First-principles data

Q: What does r²SCAN give for NbHf₂CoS₆ (space group R3̄, No. 148) (wavelength: 633, thickness: 10)?
A: The optical reflectance for 633 nm light is 34 %, the localised surface plasmon Q factor (−ε_1/ε_2) for 633 nm light is 0.00, the L* colour parameter is 63, the a* (CIE 1976 L*a*b*) is 0.00, the b* value is 5 and the chroma √(a*² + b*²) is 5.

Task: estimate the r²SCAN result for MoFeLaSrO₆ (space group P2₁, No. 4) (wavelength: 633, thickness: 10).
Answer: optical reflectance for 633 nm light 9 %, localised surface plasmon Q factor (−ε_1/ε_2) for 633 nm light 0.00, L* colour parameter 41, a* (CIE 1976 L*a*b*) -4, b* value -10 and chroma √(a*² + b*²) 11